Calculated properties

Calculations on BeHgS2 (Pmn21) with DFT (PBEsol) yield a conduction-band effective mass of 0.21 m_e.

With r2SCAN meta-GGA, we obtain for the Ta2WB2(100) surface (P4/mbm) (d_slab = 15.2 Å) an average nearest-neighbor distance ⟨d_NN⟩ of 2.191 angstrom, a geometric slab thickness excluding atomic radii of 14.03 angstrom and a smallest interatomic separation of 1.807 angstrom.

With r²SCAN+SOC, we obtain for the AuAgCuIn(11-20) surface (P3m1) (d_slab = 4.5 Å) (remark: doubtful: it includes the strain energy of another functional's geometry) a surface energy per unit area of 0.82 J m-2.

Calculations on the La2Pd6Sn(10-10) surface (P-3m1) (d_slab = 9.9 Å) with rev-vdW-DF2 yield a WF of 3.48 eV.

Calculations on BiAl2BO6 (C2) with DFT-LDA yield a conduction-band effective mass of 0.88 m_e.

Calculations on a neutral Cd-site vacancy (site 2 of 4) in Cd6SSe5 (Cmmm) (supercell size: 24 atoms) with r2SCAN meta-GGA yield an average outward displacement of the defect's nearest neighbors of 0.128 angstrom and a maximum atomic displacement in the host lattice of 0.186 angstrom.

Calculations on Hg at the Zn position (next to 1 Pd and 9 Zn) in LaPdZn11 (P-1) (1 in every 22 substituted) with DFT (PBEsol) yield an a-axis lattice constant of 5.070 angstrom, a unit-cell parameter b of 6.839 angstrom, a unit-cell parameter c of 6.848 angstrom, an avg. dopant–NN distance (10 neighbors) of 2.818 angstrom and a ΔV_atom/V_atom of 1.921 %.

With HSE06 hybrid DFT, we obtain for the PbCd4Te5(100) surface (Imm2) (d_slab = 9.2 Å) an ionization energy of 5.34 eV.

With DFT (PBEsol), we obtain for Cl at the S position (next to 2 As) in arsenic(V) sulfide (Fdd2) (1 in every 30 substituted) a net magnetic moment of the simulation cell (spin only) of 1 μB and a largest atomic spin magnetic moment of 0.323 μB.

Calculations on Hf3Zr3GaBi2 (P-62m) with DFT (PBEsol) yield a bulk modulus of 116 GPa.

With r2SCAN meta-GGA, we obtain for the Nb3C2(0001) surface (R-3c) (d_slab = 7.5 Å) a DOS within ~0.2 eV of E_F of 0.734 states/eV per atom.

Calculations on a neutral Na-site vacancy (8-fold site) in alpha-trisodium hexafluoroaluminate (supercell size: 40 atoms) with r2SCAN meta-GGA yield an average outward displacement of the defect's nearest neighbors of 0.135 angstrom and a maximum atomic displacement in the host lattice of 0.177 angstrom.